CdSnAsP [I-42d], random alloy | r²SCAN+rVV10 | enthalpy of formation: -0.17 eV/atom